Relaxed structures from a DFT study of interstitial F at the Ga core of the 90° Shockley partial in GaAs (F-43m)

They can include metastable forms and reference structures, such as a clean host or a free molecule. Learned potentials proposed many of the starting structures, and made any amorphous part.

The defect in the dipole's cell (As288FGa288, net moment 1 μB), relaxed in r2SCAN:
577
Lattice="19.6274 -19.6999 0.0151 21.968 19.6999 -0.0305 0 0 16.0337" pbc="T T T"
As 20.429 -16.826 0.014
Ga 22.719 -15.995 0.015
As 15.679 -13.531 0.012
As 22.62 -13.538 0.01
Ga 18.001 -12.709 0.013
As 10.981 -10.25 0.023
As 17.969 -10.249 0.008
Ga 20.288 -9.433 0.006
As 20.325 -6.974 0.004
As 27.2 -6.986 -0.002
Ga 22.641 -6.151 0
Ga 29.505 -6.202 0.017
Ga 8.608 -6.078 0.019
As 22.766 -3.69 -0.003
As 29.563 -3.744 0.01
As 8.583 -3.617 0.021
Ga 3.814 -2.867 0.018
Ga 18.185 -2.868 -0.004
Ga 1.107 0.415 0.025
As 35.444 2.827 0.004
As 21.14 2.871 -0.009
Ga 23.47 3.711 -0.01
Ga 37.756 3.711 -0.01
As 16.683 6.14 -0.002
As 30.601 6.108 0.031
As 23.581 6.165 -0.005
Ga 18.981 6.966 -0.007
Ga 25.911 6.982 0.001
Ga 32.938 6.963 0.001
As 12.132 9.407 -0.015
As 19.013 9.419 0
As 25.95 9.444 -0.002
Ga 14.428 10.2 0.023
Ga 21.311 10.255 -0.008
Ga 28.277 10.273 0.011
As 21.278 12.713 -0.01
As 28.26 12.74 -0.004
Ga 16.687 13.46 -0.011
Ga 23.582 13.541 -0.011
As 23.475 15.997 -0.02
Ga 18.849 16.797 -0.02
As 3.449 -0.416 0.084
Ga 7.921 0.435 0.074
Ga 30.586 3.623 0.085
As 14.404 12.64 0.066
Ga 31.873 -3.017 0.214
Ga 13.935 0.369 0.172
As 32.431 -0.628 0.723
Ga 11.486 0.692 1.476
As 34.723 -0.618 1.742
As 12.242 -3.617 1.891
As 28.794 -0.474 1.946
Ga 24.331 0.428 1.929
As 10.92 3.019 1.933
Ga 8.694 7.018 1.947
As 16.98 -16.817 2.013
Ga 19.285 -15.985 2.018
As 19.169 -13.533 2.014
As 26.038 -13.497 1.994
Ga 14.472 -12.743 2.018
Ga 21.474 -12.714 2.012
As 14.466 -10.262 2.011
As 21.439 -10.259 2.007
As 28.302 -10.252 1.988
Ga 30.614 -9.511 1.999
Ga 9.812 -9.391 2.031
Ga 16.801 -9.431 2.014
Ga 23.739 -9.431 2.007
As 30.606 -7.083 2.006
As 16.84 -6.964 2.016
As 23.769 -6.979 2.003
As 9.821 -6.905 2.018
Ga 19.176 -6.152 2.008
Ga 26.073 -6.172 1.999
Ga 12.171 -6.08 1.963
As 5.036 -3.663 2.027
As 19.307 -3.691 2.01
As 26.168 -3.715 1.995
Ga 35.107 -3.038 2.007
Ga 21.644 -2.858 1.997
Ga 28.472 -2.931 2.011
Ga 7.365 -2.791 2.042
Ga 14.655 -2.834 1.976
As 21.978 -0.41 1.98
Ga 17.483 0.415 2.013
Ga 39.272 0.43 1.973
As 4.232 2.872 2.005
As 17.696 2.866 1.991
As 24.635 2.875 1.983
Ga 34.155 3.576 2.009
Ga 20.005 3.696 1.991
Ga 27.007 3.672 1.995
Ga 6.48 3.765 1.973
Ga 13.205 3.797 1.965
As 20.12 6.15 1.998
As 27.086 6.141 1.999
As 34.1 6.076 1.996
As 13.267 6.22 1.993
Ga 29.433 6.945 2.041
Ga 15.569 6.973 2.002
Ga 22.429 6.986 1.998
As 15.578 9.41 2.021
As 22.469 9.444 1.999
As 29.459 9.431 2.015
Ga 17.867 10.233 2.004
Ga 24.785 10.274 2
As 17.83 12.682 2.005
As 24.763 12.734 1.996
Ga 20.115 13.52 1.995
Ga 27.083 13.575 2
As 20.005 15.974 1.984
Ga 22.285 16.814 1.982
As 21.958 19.271 1.988
Ga 32.891 -6.306 2.113
As 15.191 -0.424 2.092
Ga 4.652 0.423 2.072
As 31.708 2.774 2.137
As 32.856 -3.875 2.237
As 7.037 -0.334 2.208
Ga 31.037 0.399 2.452
As 11.763 -0.383 3.7
Ga 11.175 -2.787 3.927
As 38.075 -0.432 3.915
Ga 27.649 0.407 3.901
Ga 35.693 0.415 3.88
As 20.436 -16.825 4.021
Ga 22.726 -15.995 4.026
As 15.675 -13.544 4.017
As 22.615 -13.544 4.017
Ga 17.999 -12.719 4.016
Ga 24.904 -12.717 4.013
As 10.981 -10.262 4.028
As 17.971 -10.26 4.012
As 24.863 -10.272 4.009
Ga 27.157 -9.475 3.998
Ga 13.308 -9.396 4.012
Ga 20.29 -9.441 4.011
As 20.329 -6.984 4.006
As 27.158 -7.042 4.003
As 13.329 -6.913 3.995
Ga 29.468 -6.335 4.009
Ga 22.641 -6.153 4.004
Ga 15.685 -6.116 4.024
Ga 8.673 -6.006 4.03
As 29.463 -3.919 3.998
As 36.237 -3.771 4.031
As 15.781 -3.654 4.025
As 22.763 -3.698 3.998
As 8.688 -3.497 4.034
Ga 3.79 -2.877 4.019
Ga 18.158 -2.857 4.012
Ga 25.076 -2.874 3.994
As 3.444 -0.422 4.023
As 25.352 -0.421 3.969
Ga 1.127 0.42 3.998
Ga 20.865 0.419 4.01
As 28.148 2.831 4.022
As 14.275 2.875 3.962
As 21.144 2.87 3.993
As 35.414 2.857 3.997
As 7.555 3.001 4.004
Ga 16.575 3.681 3.997
Ga 23.478 3.703 3.989
Ga 37.753 3.699 3.98
Ga 9.82 3.842 3.974
As 16.676 6.135 4.007
As 23.59 6.164 3.996
As 9.833 6.262 3.955
Ga 32.939 6.946 4.01
Ga 12.136 7.01 3.997
Ga 18.976 6.958 4.002
Ga 25.922 6.989 4
As 12.128 9.438 4.005
As 19.009 9.41 4.004
As 25.967 9.458 4
Ga 14.437 10.189 4.034
Ga 21.306 10.249 4.003
Ga 28.298 10.302 4.011
As 21.271 12.705 3.999
As 28.304 12.786 4.001
Ga 16.688 13.478 4.017
Ga 23.573 13.532 3.996
As 23.459 15.986 3.988
Ga 18.851 16.816 3.98
As 18.513 -0.411 4.056
Ga 14.056 0.412 4.066
Ga 30.569 3.614 4.132
As 30.595 6.099 4.073
As 14.422 12.618 4.076
Ga 31.672 -3.045 4.241
Ga 8.066 0.612 4.3
As 31.158 -0.64 4.768
Ga 10.297 0.604 5.36
As 28.856 -0.622 5.759
As 34.779 -0.481 5.928
Ga 39.25 0.418 5.93
As 10.931 2.93 5.919
As 16.957 -16.827 6.018
Ga 19.269 -15.998 6.023
As 19.159 -13.543 6.023
As 26.037 -13.501 6.031
Ga 14.509 -12.705 6.023
Ga 21.466 -12.724 6.022
As 21.431 -10.268 6.017
As 14.487 -10.24 6.011
As 28.303 -10.248 6.006
Ga 30.609 -9.486 6.027
Ga 9.818 -9.392 6.032
Ga 16.819 -9.429 6.017
Ga 23.731 -9.442 6.011
As 30.604 -7.055 6.036
As 16.859 -6.971 6.01
As 23.756 -6.993 6.01
As 9.828 -6.902 6.032
Ga 19.191 -6.154 6.01
Ga 26.06 -6.2 6.008
Ga 12.177 -6.058 6.013
As 26.13 -3.755 6.006
As 4.998 -3.7 6.019
As 19.322 -3.699 6.002
As 12.232 -3.569 6.017
Ga 28.429 -3.026 5.983
Ga 21.655 -2.864 6.003
Ga 35.08 -2.946 6.018
Ga 7.304 -2.813 6.02
Ga 14.648 -2.791 6.05
As 21.988 -0.417 6.004
Ga 24.306 0.44 5.989
As 4.223 2.876 6.021
As 17.692 2.861 6.005
As 24.616 2.885 6.002
Ga 13.222 3.72 5.976
Ga 20.009 3.686 5.998
Ga 26.973 3.701 5.998
Ga 34.234 3.691 6.039
Ga 6.484 3.758 6.032
As 20.12 6.145 6.005
As 13.252 6.166 5.99
As 27.075 6.162 6.012
As 34.154 6.153 6.013
Ga 8.697 7.018 5.977
Ga 15.552 6.957 6.014
Ga 22.431 6.976 6.002
Ga 29.419 6.975 6.049
As 15.573 9.398 6.036
As 22.467 9.434 6.005
As 29.456 9.452 6.023
Ga 17.867 10.218 6.009
Ga 24.782 10.257 6.005
As 17.839 12.664 6.009
As 24.75 12.716 6
Ga 20.116 13.527 6.001
Ga 27.066 13.546 6
As 20.006 15.986 5.989
Ga 22.289 16.824 5.991
As 21.975 19.284 5.969
Ga 32.899 -6.294 6.09
As 6.747 -0.402 6.104
Ga 4.467 0.413 6.063
Ga 17.328 0.415 6.061
As 32.868 -3.859 6.171
As 14.936 -0.338 6.199
As 31.907 2.824 6.152
Ga 32.552 0.443 6.46
As 10.192 -0.388 7.661
Ga 10.817 -2.778 7.921
As 25.514 -0.419 7.928
Ga 27.904 0.421 7.893
Ga 35.931 0.39 7.885
Ga 9.864 3.773 7.939
As 20.424 -16.827 8.031
Ga 22.714 -15.996 8.033
As 15.68 -13.535 8.03
As 22.618 -13.539 8.027
Ga 18.002 -12.713 8.03
Ga 24.899 -12.677 8.021
As 10.981 -10.25 8.04
As 17.972 -10.255 8.025
As 24.875 -10.233 8.018
Ga 13.316 -9.416 8.018
Ga 20.29 -9.436 8.022
Ga 27.177 -9.428 8.008
As 20.329 -6.978 8.018
As 27.2 -6.983 8.016
As 13.358 -6.944 7.995
Ga 22.644 -6.151 8.016
Ga 29.506 -6.202 8.034
Ga 8.597 -6.115 8.038
Ga 15.708 -6.144 8.015
As 36.229 -3.796 8.004
As 8.504 -3.658 8.039
As 15.838 -3.688 8.006
As 22.77 -3.692 8.01
As 29.564 -3.744 8.027
Ga 3.809 -2.866 8.036
Ga 18.197 -2.872 8.01
Ga 25.088 -2.86 8.005
As 18.545 -0.427 8.001
As 38.227 -0.438 7.969
Ga 1.104 0.415 8.043
Ga 20.862 0.422 7.99
As 35.444 2.826 8.022
As 7.622 2.879 8.007
As 21.141 2.871 8.006
As 28.184 2.86 7.98
As 14.355 2.999 8.004
Ga 16.638 3.748 8.01
Ga 23.471 3.71 8.006
Ga 37.756 3.709 8.007
As 30.601 6.108 8.047
As 9.835 6.207 7.966
As 16.708 6.183 8.018
As 23.58 6.164 8.012
Ga 12.132 6.982 7.992
Ga 19.002 6.989 8.011
Ga 25.91 6.979 8.017
Ga 32.939 6.961 8.018
As 12.13 9.412 8.002
As 19.022 9.436 8.017
As 25.946 9.439 8.015
Ga 14.428 10.202 8.04
Ga 21.319 10.264 8.009
Ga 28.273 10.263 8.029
As 21.28 12.719 8.007
As 28.247 12.727 8.013
Ga 16.688 13.462 8.006
Ga 23.583 13.543 8.006
As 23.472 15.998 7.997
Ga 18.851 16.797 7.998
As 3.445 -0.416 8.102
Ga 7.901 0.397 8.088
Ga 30.585 3.623 8.101
As 14.404 12.642 8.083
Ga 31.874 -3.018 8.231
Ga 13.885 0.615 8.278
As 32.431 -0.628 8.741
Ga 11.647 0.607 9.337
As 34.724 -0.618 9.76
As 12.249 -3.565 9.87
Ga 24.342 0.429 9.939
As 10.966 2.931 9.919
As 16.979 -16.818 10.032
Ga 19.284 -15.986 10.037
As 19.168 -13.534 10.032
As 26.04 -13.505 10.008
Ga 14.472 -12.745 10.035
Ga 21.473 -12.714 10.029
As 14.468 -10.265 10.027
As 21.438 -10.259 10.025
As 28.301 -10.253 10.005
Ga 30.613 -9.51 10.018
Ga 9.819 -9.385 10.049
Ga 16.804 -9.437 10.03
Ga 23.738 -9.43 10.024
As 30.605 -7.082 10.024
As 16.847 -6.972 10.03
As 23.769 -6.978 10.021
As 9.832 -6.894 10.036
Ga 19.182 -6.157 10.023
Ga 26.072 -6.168 10.017
Ga 12.183 -6.048 9.964
As 5.026 -3.669 10.047
As 19.318 -3.697 10.022
As 26.168 -3.712 10.013
Ga 35.107 -3.038 10.024
Ga 21.652 -2.859 10.011
Ga 28.472 -2.931 10.027
Ga 14.698 -2.816 9.993
As 28.792 -0.473 9.963
As 15.226 -0.403 10.045
As 21.995 -0.411 9.982
Ga 17.514 0.41 10.03
Ga 39.274 0.43 9.993
As 4.23 2.871 10.02
As 17.717 2.868 10.012
As 24.638 2.877 10
Ga 34.154 3.576 10.026
Ga 20.019 3.698 10.014
Ga 27.009 3.675 10.012
Ga 6.482 3.753 9.982
Ga 13.207 3.823 9.981
As 27.088 6.143 10.016
As 34.1 6.076 10.013
As 13.267 6.24 10.014
As 20.127 6.153 10.016
Ga 8.695 7.017 9.962
Ga 15.572 6.983 10.023
Ga 22.434 6.988 10.017
As 15.58 9.418 10.04
As 22.471 9.446 10.016
As 29.464 9.436 10.033
Ga 17.87 10.239 10.022
Ga 24.786 10.273 10.018
As 17.832 12.686 10.023
As 24.761 12.733 10.014
Ga 20.116 13.523 10.013
Ga 27.08 13.571 10.022
As 20.006 15.976 10.002
Ga 22.287 16.815 10.002
As 21.96 19.272 10.009
Ga 32.89 -6.306 10.131
Ga 7.347 -2.794 10.089
Ga 4.645 0.423 10.091
Ga 29.436 6.949 10.058
As 7.027 -0.34 10.232
As 31.707 2.774 10.154
As 32.855 -3.875 10.255
Ga 31.035 0.399 10.469
As 11.778 -0.36 11.67
Ga 11.198 -2.754 11.932
As 38.075 -0.432 11.934
Ga 27.649 0.408 11.918
Ga 35.692 0.415 11.898
Ga 9.839 3.814 11.934
As 20.436 -16.825 12.039
Ga 22.727 -15.995 12.042
As 15.675 -13.543 12.034
As 22.615 -13.544 12.034
Ga 17.999 -12.718 12.034
Ga 24.904 -12.718 12.025
As 10.982 -10.258 12.046
As 17.971 -10.26 12.032
As 24.862 -10.272 12.024
Ga 27.156 -9.473 12.013
Ga 13.308 -9.388 12.022
Ga 20.29 -9.44 12.029
As 20.328 -6.982 12.026
As 27.157 -7.04 12.02
As 13.331 -6.902 11.999
Ga 29.467 -6.334 12.027
Ga 22.64 -6.151 12.022
Ga 15.689 -6.112 12.029
Ga 8.679 -5.997 12.048
As 29.461 -3.918 12.016
As 36.237 -3.771 12.049
As 15.794 -3.652 12.038
As 22.763 -3.696 12.017
Ga 3.793 -2.877 12.044
Ga 18.171 -2.86 12.021
Ga 25.076 -2.871 12.013
As 3.45 -0.422 12.048
As 18.578 -0.42 12.047
As 25.35 -0.418 11.987
Ga 1.131 0.42 12.02
Ga 14.088 0.401 12.028
Ga 20.907 0.42 12.018
As 28.148 2.832 12.04
As 14.283 2.874 11.963
As 21.155 2.874 12.015
As 35.414 2.858 12.014
As 7.563 2.996 12.01
Ga 16.579 3.683 12.009
Ga 23.485 3.707 12.009
Ga 37.753 3.699 11.998
As 16.679 6.137 12.023
As 9.838 6.242 11.957
As 23.595 6.168 12.015
Ga 32.94 6.949 12.027
Ga 12.132 7.012 12.018
Ga 18.978 6.96 12.018
Ga 25.925 6.992 12.018
As 12.127 9.44 12.025
As 19.01 9.413 12.021
As 25.97 9.461 12.018
Ga 21.307 10.251 12.02
Ga 28.302 10.307 12.028
As 21.273 12.706 12.017
As 28.309 12.79 12.019
Ga 16.687 13.478 12.035
Ga 23.574 13.533 12.015
As 23.461 15.988 12.008
Ga 18.851 16.816 11.999
As 8.704 -3.489 12.054
Ga 30.569 3.615 12.149
As 30.596 6.101 12.091
Ga 14.437 10.189 12.053
As 14.422 12.619 12.094
Ga 31.671 -3.045 12.258
Ga 8.072 0.607 12.315
As 31.157 -0.639 12.786
Ga 10.319 0.623 13.343
As 28.854 -0.621 13.777
As 34.777 -0.481 13.945
Ga 39.25 0.419 13.948
As 10.92 2.947 13.916
As 16.958 -16.826 14.036
Ga 19.27 -15.997 14.041
As 19.159 -13.542 14.041
As 26.038 -13.497 14.043
Ga 14.509 -12.7 14.038
Ga 21.467 -12.722 14.039
As 21.43 -10.267 14.035
As 28.305 -10.252 14.017
As 14.485 -10.234 14.025
Ga 30.608 -9.485 14.045
Ga 9.818 -9.387 14.05
Ga 16.816 -9.421 14.033
Ga 23.73 -9.441 14.027
As 16.853 -6.963 14.026
As 23.755 -6.992 14.028
Ga 19.186 -6.151 14.028
Ga 26.059 -6.2 14.026
Ga 12.177 -6.054 14.019
As 26.128 -3.754 14.025
As 5.014 -3.693 14.039
As 19.318 -3.695 14.023
As 12.253 -3.578 14.001
Ga 28.427 -3.026 14.001
Ga 21.653 -2.862 14.023
Ga 35.079 -2.946 14.035
As 21.993 -0.415 14.03
Ga 17.417 0.426 14.029
Ga 24.309 0.441 14.013
As 4.229 2.877 14.035
As 17.698 2.87 14.018
As 24.619 2.886 14.022
Ga 13.215 3.702 13.976
Ga 20.012 3.695 14.018
Ga 26.975 3.702 14.017
Ga 6.487 3.765 14.034
As 20.122 6.15 14.022
As 13.253 6.153 14.006
As 27.076 6.163 14.03
As 34.154 6.155 14.029
Ga 15.549 6.95 14.03
Ga 8.701 7.011 13.977
Ga 22.433 6.98 14.019
As 22.469 9.437 14.022
As 29.457 9.454 14.041
Ga 17.865 10.215 14.027
Ga 24.785 10.262 14.022
As 17.838 12.662 14.026
As 24.755 12.72 14.018
Ga 20.116 13.526 14.019
Ga 27.072 13.553 14.019
As 20.006 15.984 14.007
Ga 22.289 16.824 14.009
As 21.974 19.284 13.987
As 30.603 -7.055 14.054
As 9.829 -6.897 14.05
Ga 32.899 -6.293 14.108
Ga 7.331 -2.815 14.059
Ga 14.65 -2.768 14.062
As 6.77 -0.4 14.132
As 15.075 -0.334 14.107
Ga 4.484 0.415 14.085
Ga 34.234 3.692 14.056
Ga 29.42 6.978 14.067
As 15.572 9.393 14.053
As 32.868 -3.859 14.188
As 31.907 2.825 14.169
Ga 32.551 0.443 14.476
As 10.231 -0.33 15.685
Ga 10.968 -2.696 15.947
Ga 27.902 0.42 15.913
Ga 35.93 0.391 15.9
Ga 9.848 3.793 15.934
Ga 24.9 -12.676 16.035
As 24.876 -10.233 16.033
Ga 13.315 -9.411 16.033
Ga 27.179 -9.433 16.022
As 13.351 -6.941 16.011
Ga 15.7 -6.131 16.032
As 36.228 -3.798 16.021
As 15.826 -3.676 16.025
Ga 25.085 -2.861 16.024
F 13.001 -1.314 16.017
As 18.54 -0.423 16.024
As 25.511 -0.419 15.952
As 38.225 -0.438 15.985
Ga 20.858 0.42 16.017
As 7.61 2.901 16.023
As 14.267 2.882 16.013
As 28.185 2.859 15.998
Ga 16.569 3.687 16.019
As 9.833 6.222 15.978
Ga 12.137 6.976 16.005
